Computed values

With r²SCAN, we obtain for Au3Cu (space group Pm-3m) a mean density of states in a window of roughly ±0.4 eV centred on EF of 0.287 states/eV per atom.
Calculations on ordered LaRuIrAs1.5P0.5 (space group C2, no. 5) with r²SCAN yield a density ρ of 9.733 g cm⁻³, an average nearest-neighbour interatomic distance of 2.538 angstrom, a unit-cell parameter a of 5.749 angstrom, a b of 11.56 angstrom, a unit-cell edge length c of 5.750 angstrom and a β angle of the conventional unit cell of 90.09 degrees.
Calculations on the (110) face of OsRuP4 (space group P2/m, no. 10) (5.0 Å thin film) with GGA-PBEsol (remark: doubtful: the gap is so narrow that the bands may be crossed or inverted) yield a calculated band gap of 0.14 eV.
Calculations on Cs3RbNa2As2 (space group P3m1) with MS-B86bl yield an electron effective mass m* of 0.18 m_e.